{"formula": "Li4TaRh3O8", "sg": "R-3m", "xc": "vdW-DF2", "electronic density of states near the Fermi level (within about 0.4 eV) [states/eV per atom]": 0.254, "electron spin polarization in an energy window around E_F [%]": 79.72, "maximum atom-resolved spin moment [μB]": 0.520}
{"formula": "Ga5SbP6", "sg": "P3m1", "xc": "r2SCAN+D3(BJ)", "electronic density of states near the Fermi level (within about 0.4 eV) [states/eV per atom]": 0.245}
{"formula": "Ir1 Ru1", "sg": "P4/mmm, tetragonal", "xc": "PW91", "electronic density of states near the Fermi level (within about 0.4 eV) [states/eV per atom]": 0.966}
{"formula": "O12 Te3 W1", "sg": "Pm, monoclinic", "case": "at the lattice parameters of WMo3O12", "xc": "r2SCAN+rVV10", "remark": "doubtful", "electronic density of states near the Fermi level (within about 0.4 eV) [states/eV per atom]": 0.213}
{"formula": "IrRh2Co9", "sg": "P-62m", "xc": "DFT (PBEsol)", "remark": "doubtful: the average over energy may be far from the value at the Fermi level itself, and can even change the other way", "electronic density of states near the Fermi level (within about 0.4 eV) [states/eV per atom]": 1.141}
{"formula": "ordered Ta0.5Nb0.5N", "sg": "P-6, hexagonal", "xc": "DFT (PBEsol)", "electronic density of states near the Fermi level (within about 0.4 eV) [states/eV per atom]": 0.128, "isotropic shear modulus μ (Hill approximation) [GPa]": 187.7, "E_VRH [GPa]": 470.3, "stiffness matrix element C11 [GPa]": 535.4, "stiffness matrix element C12 [GPa]": 219.1, "stiffness matrix element C13 [GPa]": 165.7}
{"formula": "ordered Hf0.5Zr0.5N", "sg": "P4/nmm, tetragonal", "case": "biaxially strained by -3.6% in the (110) plane", "xc": "SCAN", "electronic density of states near the Fermi level (within about 0.4 eV) [states/eV per atom]": 0.275}
{"formula": "ordered VW0.5Mo0.5Te4", "sg": "P3m1, trigonal", "case": "biaxially strained by +0.5% in the (0001) plane", "xc": "DFT (PBE)", "electronic density of states near the Fermi level (within about 0.4 eV) [states/eV per atom]": 0.290, "electron spin polarization in an energy window around E_F [%]": -14.16, "maximum atom-resolved spin moment [μB]": 1.246}
{"formula": "Cu2SSe", "sg": "P3m1", "case": "-1% biaxial strain in the (0001) plane", "xc": "DFT (PBEsol)", "electronic density of states near the Fermi level (within about 0.4 eV) [states/eV per atom]": 0.314, "E(ε) − E(0) [meV atom⁻¹]": 2.220, "average in-plane stress (σ_xx + σ_yy)/2 (tensile > 0) [GPa]": -1.850}
{"formula": "Re2MoO9", "sg": "Cmmm", "xc": "DFT (PBE)", "remark": "doubtful", "electronic density of states near the Fermi level (within about 0.4 eV) [states/eV per atom]": 0.311}
{"formula": "Mo3Ru3Al5", "sg": "Cm", "case": "+1.2% biaxial strain in the (001) plane", "xc": "DFT (PBEsol)", "electronic density of states near the Fermi level (within about 0.4 eV) [states/eV per atom]": 0.743, "E(ε) − E(0) [meV atom⁻¹]": 2.743, "average in-plane stress (σ_xx + σ_yy)/2 (tensile > 0) [GPa]": 2.463}
{"formula": "Na2 O9 W3", "sg": "P-3m1, trigonal", "xc": "DFT (PBE)", "electronic density of states near the Fermi level (within about 0.4 eV) [states/eV per atom]": 0.164}
{"formula": "Co3 Ni1 Si8", "sg": "R-3m, rhombohedral", "case": "P = 20 GPa", "xc": "PW91", "electronic density of states near the Fermi level (within about 0.4 eV) [states/eV per atom]": 0.241}
{"formula": "F3 Fe2 O1", "sg": "Cmcm, orthorhombic", "xc": "DFT (PBE)", "remark": "not the ground state; doubtful", "electronic density of states near the Fermi level (within about 0.4 eV) [states/eV per atom]": 0.685, "electron spin polarization in an energy window around E_F [%]": -82.33}
{"formula": "Mn1 Mo1 N2", "sg": "P-6m2, hexagonal", "case": "P = 3 GPa", "xc": "r2SCAN meta-GGA", "electronic density of states near the Fermi level (within about 0.4 eV) [states/eV per atom]": 0.239, "maximum atom-resolved spin moment [μB]": 3.994}
{"formula": "Ni5 Si8 Zr3", "sg": "Pmm2, orthorhombic", "case": "P = 2 GPa", "xc": "DFT-LDA", "electronic density of states near the Fermi level (within about 0.4 eV) [states/eV per atom]": 0.488}
{"formula": "Cr4 Ga1 S8", "sg": "F-43m, cubic", "case": "at the lattice parameters of V4GaS8", "xc": "DFT (PBE)", "remark": "doubtful", "electronic density of states near the Fermi level (within about 0.4 eV) [states/eV per atom]": 0.315, "electron spin polarization in an energy window around E_F [%]": 78.87}
{"formula": "Os1 S2", "sg": "Pa-3, cubic", "case": "at the lattice parameters of OsSe2", "xc": "BLYP", "remark": "doubtful", "electronic density of states near the Fermi level (within about 0.4 eV) [states/eV per atom]": 0.276}
{"formula": "Ba2 Ca1 O9 Ta3", "sg": "P4/mmm, tetragonal", "case": "at the lattice parameters of Sr2CaTa3O9", "xc": "DFT (PBEsol)", "remark": "doubtful", "electronic density of states near the Fermi level (within about 0.4 eV) [states/eV per atom]": 0.216}
{"formula": "In3Cu5O4", "sg": "Cm", "case": "at 6 GPa", "xc": "SCAN", "remark": "doubtful", "electronic density of states near the Fermi level (within about 0.4 eV) [states/eV per atom]": 0.171}
{"formula": "MoReS4", "sg": "P-3m1", "case": "at 0.5 GPa", "xc": "rVV10", "electronic density of states near the Fermi level (within about 0.4 eV) [states/eV per atom]": 0.446}
{"formula": "Mo3 Se8 Ta1", "sg": "Imm2, orthorhombic", "case": "biaxially strained by -0.5% in the (010) plane", "xc": "PBE+D3(BJ)", "remark": "doubtful", "electronic density of states near the Fermi level (within about 0.4 eV) [states/eV per atom]": 0.275}
{"formula": "Hg1 Pt2 Te3", "sg": "P-3m1, trigonal", "case": "biaxially strained by -1% in the (0001) plane", "xc": "DFT (PBEsol)", "electronic density of states near the Fermi level (within about 0.4 eV) [states/eV per atom]": 0.250, "E(ε) − E(0) [meV atom⁻¹]": 1.726, "average in-plane stress (σ_xx + σ_yy)/2 (tensile > 0) [GPa]": -1.065}
{"formula": "N7 V2 W5", "sg": "Amm2, orthorhombic", "case": "+4.5% shear deformation between [010] and [001]", "xc": "r2SCAN meta-GGA", "electronic density of states near the Fermi level (within about 0.4 eV) [states/eV per atom]": 0.495}
{"formula": "Mo1 Nb1 Se8 W2", "sg": "Pmm2, orthorhombic", "case": "-3.6% axial strain along [001] at fixed cross-section", "xc": "PBE+D3(BJ)", "remark": "doubtful: the average over energy may be far from the value at the Fermi level itself, and can even change the other way", "electronic density of states near the Fermi level (within about 0.4 eV) [states/eV per atom]": 0.282}
{"formula": "MnP-type PdSi", "sg": "Pnma, orthorhombic", "xc": "DFT-LDA", "electronic density of states near the Fermi level (within about 0.4 eV) [states/eV per atom]": 0.280}
{"formula": "pyrite-type NiS2", "xc": "AM05", "electronic density of states near the Fermi level (within about 0.4 eV) [states/eV per atom]": 0.725}
{"formula": "Al2 Co1 Ni1", "sg": "Imm2, orthorhombic", "xc": "MS2", "electronic density of states near the Fermi level (within about 0.4 eV) [states/eV per atom]": 0.291, "electron spin polarization in an energy window around E_F [%]": 18.85, "maximum atom-resolved spin moment [μB]": 1.026}
{"formula": "Fe6CoNi5", "sg": "P4/mmm", "xc": "DFT (PBEsol)", "electronic density of states near the Fermi level (within about 0.4 eV) [states/eV per atom]": 0.839, "maximum atom-resolved spin moment [μB]": 2.620}
{"formula": "Li7Sn2", "sg": "Cmmm", "case": "+0.5% uniaxial strain along [010]", "xc": "LDA+SOC", "electronic density of states near the Fermi level (within about 0.4 eV) [states/eV per atom]": 0.166}
{"formula": "Co1 La1 O4 Sr1", "sg": "Cmcm, orthorhombic", "xc": "DFT (PBEsol)", "electronic density of states near the Fermi level (within about 0.4 eV) [states/eV per atom]": 0.422, "electron spin polarization in an energy window around E_F [%]": -58.40}
{"formula": "filled skutterudite LaFe4P12", "xc": "rev-vdW-DF2", "remark": "doubtful", "electronic density of states near the Fermi level (within about 0.4 eV) [states/eV per atom]": 0.290}